Simulation summary

r²SCAN+rVV10 gives Sn5Te4 (#129) a volume per atom of 31.3 A^3/atom.